Computed values

formula & symmetry & system & theory & remark & result & lab value \\
\hline
Ba3La4S9 & #146 & - & TASK & - & electron effective mass 1.27 electron masses & - \\
Ir2ZnSi & #123 & - & DFT-HSE06 & without LO-TO splitting & highest zone-center phonon 427 cm⁻¹ & - \\
Sc4HfZrCo6 & I4/mmm & - & MACE-MPA-0 (machine-learned potential) & - & transverse speed of sound in a polycrystal 2.865 km/s; elastic Debye temperature 381.4 K & - \\
rocksalt magnesium selenide & #225 & (001) in-plane biaxial strain of -3% & SCAN0 & - & computed band gap 3.64 eV & unstrained MgSe (zinc blende, F-43m): band gap 4.05 eV (300 K) \\
CaCoAlSi2 & #119 & - & DFT-PBEsol & - & bulk modulus 107 GPa & - \\
Si6GeCSn4 & C2 & -1.2% biaxial strain in the (001) plane & DFT-HSE06 & - & energy relative to the unstrained cell 3.091 meV/atom; mean in-plane stress, positive in tension -1.810 GPa & - \\
YCuSn & P63mc & - & r2SCAN+SOC & - & computed band gap 0.00 eV & - \\
Cs2GeCl5Br & #107 & uniaxial [110] strain of -0.8% & DFT-HSE06 & - & computed band gap 3.23 eV & - \\